First-principles data

Within DFT (PBEsol), W3ZrTi2N6 (#123) is found to have a density of states within about 0.4 eV of the Fermi level of 0.529 states/eV per atom.
NbTi5C6 (P-3m1) (+3% uniaxial strain along [0001], other dimensions held) was studied in DFT (PBEsol), where its density of states within about 0.4 eV of the Fermi level equals 0.231 states/eV per atom, its energy relative to the unstrained cell equals 14.16 meV/atom and its uniaxial stress, positive in tension equals 14.73 GPa.
TaAu (#65) was studied in DFT (r2SCAN), where its density of states within about 0.4 eV of the Fermi level equals 0.676 states/eV per atom.
Sb4Si3GeS4 (#121) was studied in rev-vdW-DF2, where its density of states within about 0.4 eV of the Fermi level equals 0.444 states/eV per atom.